Computed values

With rev-vdW-DF2, we obtain for CH2 adsorbed on Si-terminated Mo3Si(110) a net Bader charge of the adsorbate of -0.96 e, an adsorption-induced work function shift Δφ for a surface area of 1.35 nm² per adsorbate of 0.02 eV and a highest harmonic vibrational frequency of the adsorbate of 3041 cm^-1.
With CCSD(T)//ωB97X-D3(BJ), we obtain for the electron-induced heterolytic cleavage TiOI2 → TiI2⁺ + O⁻ in the gas phase (remark: not checked against measurements; some of this molecule's thresholds have a large triples correction) a thermochemical onset at 0 K of 13.19 eV.
With r²SCAN-D4//ωB97X-D3(BJ), we obtain for the electron-induced heterolytic cleavage BCl(PH3) → B(PH3)⁺ + Cl⁻ in the gas phase (remark: not checked against measurements; a ground state's spin is unsure; the neutral has a lower form) a thermochemical onset at 0 K of 8.21 eV.
Calculations on monoclinic P21/c HfO2 doped with 6.25% Ce on the cation sites (clamped to the polar phase's (111) plane at -1% biaxial strain, in its own lowest orientation, one quasi-random Hf30Ce2O64 cell) with r²SCAN+rVV10 (remark: the monoclinic phase is strongly distorted) yield a mean BEC of Ce of 5.38 e, a mean BEC of Hf of 5.22 e and a mean BEC of O of -2.61 e.